Simulation summary

crystal & case & functional & Pt–ligand sulphuryl O Wiberg bond index & Wiberg bond index for Pt–O(aqua) \\
\hline
aqueous [Pt(SO4)2(H2O)2]²⁻ & square planar, singlet, ligand bound by 2 sulfuryl O; ligand, in any protonation state: sulfate & ωB97M-V/SMD//B3LYP-D4 with no outer waters & 0.43 & 0.35 \\